Crystal	Space group	System	Method	Volume [Å³/atom]
AcTe$_2$Se	Cmcm	spin-unpolarized	r²SCAN+rVV10	31.6
Ba3PbN	P4/mmm	-	r2SCAN	34.4